r2SCAN on HSE06 geometries gives a complex of copper replacing zinc and sulfur replacing oxygen in ZnO (zinc(II) oxide) (charge +1, spin 1, about Cs symmetry, nucleus: Zn with 3 O at 1.94 to 1.95 Å and 1 S at 2.29 Å, 3.72 Å from the atom with the most spin, mean of 2 alike) (remark: another electronic state than HSE06's; the isotropic part lacks core polarization) an isotropic part of the zinc-67 hyperfine coupling of -4.00 MHz and a ⁶⁷Zn anisotropic hyperfine constant b (A∥ = a + 2b) of -0.53 MHz.